With r2SCAN, we obtain for Hf2 Ni1 W1 (space group P4/mmm, #123) a volume of 17.1 Å³/atom. Calculations on Au6 Ba14 N3 (space group P3m1, #156) with r2SCAN yield a volume of 37.1 Å³/atom.